DFT results

Within GGA-PBEsol, CaSiP2O8 (C2/c) is found to have an average distance from the Si site to its 6 nearest neighbors of 1.776 angstrom.
Within r²SCAN, Hf2Ti2Si3 (C2/m) is found to have an average distance from the Si site to its 6 nearest neighbors of 2.595 angstrom.